With AM05, we obtain for the (11-20) face of rhombohedral Co3Cu3Pt (R3m, No. 160) (film thickness 6.4 Å) a work function of 4.27 eV. Calculations on the (100) face of tetragonal Au4CaCd2 (I4/mmm, No. 139) (film thickness 10.6 Å) with r2SCAN+SOC yield a work function of 4.59 eV. Calculations on the (110) face of monoclinic NiPt3W (C2/c, No. 15) (film thickness 8.4 Å) with HISS yield a work function of 5.17 eV. With N12, we obtain for the (10-10) face of hexagonal AlTe2Y6 (P-62m, No. 189) (film thickness 21.3 Å) a work function of 2.87 eV. With r²SCAN, we obtain for the (110) face of alpha-zirconium monosilicide (Pnma, No. 62) (film thickness 9.9 Å) a work function of 3.96 eV. With GGA-PBEsol, we obtain for the (0001) face of hexagonal Ca3Mg4 (P6_3/m, No. 176) (film thickness 5.4 Å) a work function of 3.19 eV. With GGA-PBEsol, we obtain for the (110) face of tetragonal Ge3Si3VW2 (I4mm, No. 107) (film thickness 9.1 Å) a work function of 4.36 eV. Calculations on the (110) face of half-Heusler MnNiSb (film thickness 10.3 Å) with DFT-LDA yield a work function of 4.46 eV. Calculations on the (10-10) face of trigonal NZr2 (P-3m1, No. 164) (film thickness 11.3 Å) with GGA-PBEsol yield a work function of 3.12 eV. With GGA-PBEsol, we obtain for the (311) face of L12 Co3Ti (Pm-3m, No. 221) (film thickness 4.3 Å) (remark: doubtful) a work function of 4.42 eV. Calculations on a sheet of TaMo4Se10 (P1) (1 layer) with rVV10 yield a work function of 5.52 eV. Calculations on the (0001) face of hexagonal Ga2Mg (P6_3/mmc, No. 194) (film thickness 6.8 Å) with GGA-PBEsol (remark: doubtful: the cells may differ in a second way, such as a distortion that only some of them made, so their differences needn't come from the stated change) yield a work function of 3.86 eV. With r²SCAN, we obtain for the (100) face of tetragonal BaGaPt (P4/nmm, No. 129) (film thickness 11.6 Å) a work function of 2.71 eV. Calculations on a slab model of the (001) surface of Co4Fe3 (roughly 10 Å in thickness, corresponding to a {100} face of the cubic parent) with WC yield a work function of 3.77 eV. Calculations on the (100) surface of Ru2CoAl3 (P4/nmm) (10.4 Å film) with HSE yield a work function of 4.77 eV. Calculations on the (110) face of tetragonal Ag4Au (I4/mmm, No. 139) (film thickness 8.1 Å) with r2SCAN+SOC yield a work function of 4.26 eV. With r²SCAN, we obtain for the (10-10) face of rhombohedral P2YZr (R-3m, No. 166) (film thickness 11.0 Å) a work function of 3.83 eV. With HISS, we obtain for the (0001) face of rhombohedral AgCo2Sn4 (R-3m, No. 166) (film thickness 9.0 Å) a work function of 4.28 eV. With GGA-PBEsol, we obtain for the (100) face of orthorhombic AlRu3Sc2 (Cmmm, No. 65) (film thickness 8.7 Å) a work function of 4.32 eV. With SOGGA, we obtain for a (100) film of Cu8Al (about 8 Å thick ({110} on the underlying cubic axes)) a work function of 4.50 eV. With HSE, we obtain for the (0001) face of hexagonal Co3Ta (P6_3/mmc, No. 194) (film thickness 6.2 Å) a work function of 4.79 eV. Calculations on the (11-20) face of hexagonal CaPPt (P-6m2, No. 187) (film thickness 22.1 Å) with r²SCAN yield a work function of 3.98 eV. With GGA-PBEsol, we obtain for the (100) surface of HfCrN (P4/nmm) (9.3 Å film) (remark: doubtful) a work function of 3.80 eV. Calculations on the (100) face of tetragonal CoNiTiZn (I-4m2, No. 119) (film thickness 5.8 Å) with r²SCAN yield a work function of 4.35 eV. With HSE, we obtain for the (100) face of tetragonal Fe4Ni5 (I4/mmm, No. 139) (film thickness 3.8 Å) a work function of 3.96 eV. With rev-vdW-DF2, we obtain for a slab model of the (110) surface of NbTaVW (roughly 11 angstroms thick) a work function of 4.90 eV. With r²SCAN, we obtain for the (100) face of orthorhombic CoIn2 (Fddd, No. 70) (film thickness 6.4 Å) a work function of 4.02 eV. With GGA-PBEsol, we obtain for the (11-20) surface of Mo2GaC (R3m) (4.5 Å film) a work function of 4.16 eV. Calculations on the (101) face of tetragonal CaCu4Zn4 (I4/m, No. 87) (film thickness 7.6 Å) with rMS-RPBEl yield a work function of 3.85 eV. With r2SCAN+rVV10, we obtain for the (001) face of cubic Al12Ni (Im-3, No. 204) (film thickness 11.2 Å) a work function of 4.17 eV. With r²SCAN, we obtain for the (010) face of orthorhombic Al5BaPd2 (Immm, No. 71) (film thickness 7.3 Å) a work function of 3.54 eV. Calculations on the (10-11) face of rhombohedral Fe3Ge2 (R-3m, No. 166) (film thickness 16.7 Å) with r²SCAN (remark: doubtful) yield a work function of 4.65 eV.